Computed values

Mg2CrIr5B2 (P4/mbm) / r2SCAN (remark: metallic, and in good metals electrons carry most of the heat) / K/μ 1.97 / v_l 5.29 km/s / transverse sound velocity 2.91 km/s / v_m 3.24 km/s / Θ_D 411 K / minimum lattice thermal conductivity κ_min 1.1 W/(m·K)
Ba3Ag2Ga4 (C2/m) / r2SCAN / bare conduction-electron plasma energy E_p 3.01 eV / minimum principal-axis bare plasma energy ħω_p,min 1.39 eV / lowest plasmon frequency 9.51 eV / localised surface plasmon Q factor (−ε_1/ε_2) for 633 nm light 0.56 / solar absorptance of an opaque sample 44 % / luminous transmittance T_lum for a 10 nm thin film 49 %